Simulation summary

Calculations on V at the coincidence interface of Mo(110) with bcc Ta(110) (most stable site, one solute atom per 0.63 nm², matched at 9:8 surface cells, rotated by 19.5°, Ta strained by 1.1% and 1.1%) with r2SCAN (remark: an idealized interface, with no sites tried inside the Ta; an atom of the conductor has entered the other material) yield a minimum V-Mo distance from the solute of 2.69 Å, a Bader charge of solute V of 0.74 e, a Hirshfeld magnetic moment of the V solute of 0.00 μ_B and a V_Voronoi of the V solute of 15.3 Å^3.